DFT results

Formula & Symmetry & System & Theory & Remark & Result \\
\hline
Ba2 La1 Rh1 & P4/nmm & - & PET-OMat-S (machine-learned potential) & - & elastic stiffness coefficient c44 7.63 GPa; Poisson's ratio (Voigt–Reuss–Hill average) 0.253; longitudinal sound velocity vl (polycrystalline) 2.482 km/s; polycrystalline transverse sound velocity 1.427 km/s; θD from the mean sound velocity 134.5 K \\
Cu3 Pd4 Sn2 & C2/m & - & HSE06 & doubtful: it includes the strain energy of another functional's geometry & formation enthalpy -0.5 eV per atom \\
La4YSn3 & I4/mcm & - & WC & - & calculated VBM–CBM gap 0.0 eV \\
MgTiZn2 & P4/mmm & neutral Ti-on-Zn antisite, 32-atom cell & r2SCAN & - & average outward movement of the atoms coordinating the defect site -0.015 angstrom; largest host-atom relaxation distance 0.095 angstrom \\
Pd2CuSn4 & R-3m & (10-11) surface, 3.7 Å film & PBEsol & - & work function φ 4.4 eV \\
H1 In1 O2 & P213 & thallium atom occupying an indium lattice site (Tl_In), 1 of 8 replaced & PET-OMat-S (machine-learned potential) & - & energy of substitution 2.3 eV \\
C4 Cr1 Mo1 Ti2 & P-1 & - & HSE06 & - & N(E) within ~0.4 eV of EF 0.172 states/eV per atom; maximum local spin moment 2.304 Bohr magnetons \\
Cu1 Mg1 O2 & Cmme & - & BEEF-vdW & - & N(E) within ~0.4 eV of EF 0.280 states/eV per atom \\
Ba2 O4 Ta1 & I4/mmm & - & PBEsol & - & N(E) within ~0.4 eV of EF 0.333 states/eV per atom \\
Mg2C3 & Pnnm & (100) surface, 7.9 Å film & TASK & - & conduction band minimum below the vacuum level 2.6 eV \\
Hg1 Na2 Se4 Sn1 & I-4 & - & AM05 & doubtful: it includes the strain energy of another functional's geometry & formation enthalpy -0.7 eV per atom \\
Al3 Mo1 Ti4 & P4/mmm & lead atom occupying an aluminum lattice site (Pb_Al) (site 2 of 3), 1 of 12 replaced & PBEsol & - & N(E) within ~0.4 eV of EF 0.782 states/eV per atom \\
ScMo2Al4 & I4/mmm & neutral C interstitial, 28-atom cell, from the pure elements & vdW-DF3-opt2 & doubtful: it includes the strain energy of another functional's geometry & energy of formation 1.2 eV \\
Ga3 Pd1 Sr3 & P-1 & neutral hydrogen interstitial (H_i), 28-site supercell & GAM & - & N(E) within ~0.4 eV of EF 0.701 states/eV per atom \\
Al2 Hf2 Pt1 & P4/mbm & gallium atom occupying an aluminum lattice site (Ga_Al), 1 of 16 replaced & MACE-MPA-0 (machine-learned potential) & - & energy of substitution -0.3 eV \\
As1 Pd4 Sn3 Sr2 & P-4m2 & neutral tin vacancy (V_Sn) (4-fold site), 30-site supercell & PBEsol & - & N(E) within ~0.4 eV of EF 0.493 states/eV per atom \\
Ag1 Mg1 Se4 Zn2 & I-42m & gold atom occupying a zinc lattice site (Au_Zn), 1 of 8 replaced & PBEsol & - & N(E) within ~0.4 eV of EF 0.503 states/eV per atom \\
Au3 Cu1 & R-3m & (11-20) surface, 7.1 Å slab & LDA & - & N(E) within ~0.2 eV of EF 0.283 states/eV per atom \\
C4 Mo1 Si1 Ti2 & P3m1 & neutral molybdenum vacancy (V_Mo) (site 1 of 2), 48-site supercell & r2SCAN & - & N(E) within ~0.4 eV of EF 0.309 states/eV per atom \\
BaSr3Rh2H10 & Pmm2 & - & PET-OMat-S (machine-learned potential) & - & formation enthalpy -0.6 eV per atom \\
Al2 N1 Sc6 & Fm-3m & gallium atom occupying an aluminum lattice site (Ga_Al), 1 of 8 replaced & OFR2 & - & N(E) within ~0.4 eV of EF 0.849 states/eV per atom \\
LiBeAs & P63mc & (11-20) surface, 9.6 Å film & HISS & - & ionisation energy 4.5 eV \\
Co3Ge2 & R-3m & (10-11) surface, 16.6 Å film & r2SCAN & doubtful & work function φ 4.7 eV \\
Ca1 Cs4 F5 & I4/m & neutral calcium self-interstitial (Ca_i), 30-atom supercell, elemental reference states & r2SCAN & - & energy of formation 2.4 eV \\